First-principles data

Within Stillinger-Weber (force field), monoclinic ordered Hg<sub>0.5</sub>Zn<sub>0.5</sub>Se<sub>0.375</sub>S<sub>0.125</sub>Te<sub>0.5</sub> in Pm is found to have a volume of 27.1 Å³ per atom. Within PBE+D3(BJ), a 2D slab of rhombohedral InSbTe<sub>3</sub> in R3m (2 layers) (remark: doubtful: the gap is so narrow that the bands may be crossed or inverted) is found to have a computed smallest direct gap of 0.617 eV. A sheet of BP in P63/mmc (3 layers) was studied in HSEsol, where its ionization potential equals 5.48 eV. Within LDA, tetragonal NiPtSi<sub>2</sub> in P4mm is found to have a density of states within about 0.4 eV of the Fermi level of 0.251 states/eV per atom.